DFT results

## BH2Cl adsorbed on Ir(111)
rev-vdW-DF2 results
minimum bond length from adsorbed-species boron to surface iridium: 2.15 Å
minimum bond length from adsorbed-species hydrogen to surface iridium: 1.66 Å
minimum bond length from adsorbed-species chlorine to surface iridium: 2.44 Å
d_max(B-H) within the adsorbate: 1.52 Å
B–Cl bond length in the adsorbate: 1.94 Å

## B2/IrSi(011), Si-terminated, axes b < a < c
rev-vdW-DF2 results
minimum bond length from adsorbed-species boron to surface iridium: 2.04 Å
minimum bond length from adsorbed-species boron to surface silicon: 2.22 Å
B–B bond length in the adsorbate: 1.68 Å